α-WB (I41/amd), (100) surface, 4.7 Å film / HSE06 / density of states within about 0.2 eV of the Fermi level: 0.387 states/eV per atom
AuCu4 (I4/m) / r2SCAN / density of states within about 0.2 eV of the Fermi level: 0.283 states/eV per atom
CaInF6 (Fm-3m), (001) face, t_film = 12.9 Å / HSE06 / density of states within about 0.2 eV of the Fermi level: 1.438 states/eV per atom
BaMn2PAs (I4mm) / PBEsol / density of states within about 0.2 eV of the Fermi level: 0.629 states/eV per atom / spin polarisation near the Fermi level: -27.34 % / shear modulus (Hill average): 48.40 GPa / Young's modulus (Hill average): 122.7 GPa / elastic constant C11: 141.9 GPa / elastic constant C12: 69.75 GPa
BaSr4Ca (P4/mmm), (110) face, t_film = 13.3 Å / HSEsol (remark: doubtful: the cells may differ in a second way, such as a distortion that only some of them made, so their differences needn't come from the stated change) / density of states within about 0.2 eV of the Fermi level: 1.090 states/eV per atom
ZrGe3, (001)-oriented film, ~10 Å thick, outermost Zr replaced by Sc / r2SCAN / density of states within about 0.2 eV of the Fermi level: 0.397 states/eV per atom
ZrAuIn (P63mc) / r2SCAN / density of states within about 0.2 eV of the Fermi level: 0.272 states/eV per atom
CoCrAs2 (Pmn21), (010) face, t_film = 10.7 Å / HISS / density of states within about 0.2 eV of the Fermi level: 0.192 states/eV per atom / spin polarisation near the Fermi level: 34.86 % / largest spin moment on one atom: 3.677 μB
MgFe4Rh5 (P4/mmm), (110) surface, 8.4 Å film / PBEsol / density of states within about 0.2 eV of the Fermi level: 0.782 states/eV per atom / spin polarisation near the Fermi level: -27.76 % / largest spin moment on one atom: 3.227 μB
Y3Zn2Si4 (C2/m) / optB88-vdW / density of states within about 0.2 eV of the Fermi level: 0.316 states/eV per atom
Sc2Co2Zn (Immm), (100) face, t_film = 7.9 Å / rev-vdW-DF2 / density of states within about 0.2 eV of the Fermi level: 0.825 states/eV per atom
Sc3RuPt2, (10-10)-oriented film, ~12 Å thick ({211} of the parent cubic lattice), outermost Pt replaced by Pd / PBEsol / density of states within about 0.2 eV of the Fermi level: 0.525 states/eV per atom
CaNi2Cu4 (I4/mmm), (101) face, t_film = 3.8 Å / r2SCAN (remark: doubtful) / density of states within about 0.2 eV of the Fermi level: 0.672 states/eV per atom
PdNi4Cu4 (I4/mmm), (001) face, t_film = 5.3 Å / HSE06 / density of states within about 0.2 eV of the Fermi level: 0.228 states/eV per atom / spin polarisation near the Fermi level: 0.29 % / largest spin moment on one atom: 0.985 μB
BaSrGe3 (Cmcm), (001) face, t_film = 4.2 Å / rev-vdW-DF2 / density of states within about 0.2 eV of the Fermi level: 0.652 states/eV per atom
CaSn2, (10-10) film, about 12 Å thick, with Pb for the outermost Sn / PBEsol / density of states within about 0.2 eV of the Fermi level: 0.392 states/eV per atom